HISS predicts that the (100) Zr<sub>2</sub>N<sub>2</sub>O surface [I4/mmm] (6.0 Å film) has a calculated direct band gap of 4.101 eV.
PBEsol predicts that Pb at the Bi position in a sheet of AlBiSe (1 in 12) has a workfunction of 3.96 eV.
HSE06 predicts that the (101) CrIr surface [P4/mmm] (8.6 Å film) has a density of electronic states g(E) within roughly 0.2 eV on either side of the Fermi level of 0.644 states/eV per atom.
r²SCAN+D3(BJ) gives In<sub>3</sub>Ga<sub>5</sub>Se<sub>4</sub>S<sub>4</sub> [P3m1] a unit-cell parameter a of 3.759 Å and a lattice constant c of 32.38 Å.
r²SCAN predicts that the (10-10) surface of Ti2Ni3Cu3 [R32] (7.8 Å film) has a density of electronic states g(E) within roughly 0.2 eV on either side of the Fermi level of 0.649 states/eV per atom.
PBEsol gives the (101) HfPdZn<sub>4</sub> surface [P4/mmm] (11.5 Å film) a density of electronic states g(E) within roughly 0.2 eV on either side of the Fermi level of 0.521 states/eV per atom.
r²SCAN gives the (110) MgScZnIn surface [F-43m] (21.6 Å film) a workfunction of 4.18 eV.
PET-OMat-S (machine-learned potential) gives neutral Cr on the Cu site in Zr<sub>2</sub>CrIr<sub>2</sub>CuAl<sub>2</sub> [P-4m2] (32-atom cell, from the pure elements) an E<sub>form</sub> of 0.57 eV.
HSE06 predicts that Al at the Cu position in rhombohedral perovskite LaCuO<sub>3</sub> (1 in 8) (remark: doubtful: it includes the strain energy of another functional's geometry) has a substitution energy of -6.80 eV.
MEAM (force field) gives a (010)-oriented surface of manganese metal (Mn) [Cmcm] (13.7 Å film) a γ<sub>surf</sub> of 1.48 J m⁻².
PBEsol predicts that Na<sub>6</sub>H<sub>2</sub>Cl<sub>3</sub>F [Cm] has a bulk modulus of 25 GPa.
r²SCAN gives the neutral Si vacancy (site 2 of 4) in Si<sub>2</sub>CGe [Pmc2<sub>1</sub>] (32-atom cell) (remark: doubtful: the result may have an error that comes from the set-up or the analysis) an average outward displacement of the defect's nearest neighbors of 0.260 Å.
PBEsol gives DyCu2Si2 [I4/mmm] a calculated bandgap energy of 0.00 eV.
HSE06 predicts that Sb at the Ni position (site 2 of 2) in α-nickel molybdate [C2/m] (1 in 4) (remark: doubtful: it includes the strain energy of another functional's geometry) has a substitution energy of 3.63 eV.
r²SCAN gives MgPt<sub>2</sub>Al [P4/mmm] a density of electronic states g(E) within roughly 0.2 eV on either side of the Fermi level of 0.243 states/eV per atom and an avg. Fermi velocity v<sub>F</sub> of 7.974 10⁵ m/s.
PBEsol predicts that the (10-10) surface of CaPd2NiGa4 [R-3m] (3.6 Å film) has a density of electronic states g(E) within roughly 0.2 eV on either side of the Fermi level of 0.718 states/eV per atom.